Computed values

Crystal; Space group; Method; Remark; Energy relative to the composition-weighted average of TlInCl3 and TlInBr3 in their R3 forms [meV per atom]
triclinic ordered TlInBr2.5Cl0.5; P1; HSE06; doubtful: it includes the strain energy of another functional's geometry; -0.207